Calculations on a two-dimensional structure of GeSb2SeTe3 [R3m, No. 160] (1-layer slab) with HSE06@PBE (remark: doubtful) yield an electron affinity of 3.9 eV. Calculations on HfTiS4 [P2/m] with GGA-PBE (remark: doubtful: it includes the strain energy of another functional's geometry) yield an energy of mixing from HfS2 and TiS2 in the P-3m1 structure of 16.29 meV/atom. Calculations on the zinc-blende NbN (110) surface [F-43m, No. 216] (6.7 Å thick film) with r²SCAN yield a surface energy of 0.7 J/m². With PET-OMAD-S (machine-learned potential), we obtain for the MgCdZn2S4 (11-20) surface [P3m1, No. 156] (7.8 Å thick film) a surface energy of 0.4 J/m².